Q: What does HSE06 hybrid DFT give for CaLa$_{2}$O$_{4}$ (Fd-3m, #227) (remark: doubtful: it includes the strain energy of another functional's geometry)?
A: The E$_{form}$ is -3.2 eV per atom.